Formula & Symmetry & Functional & V/N [Å³ per atom] \\
\hline
V₃Zn & Cmmm & HSE & 13.3 \\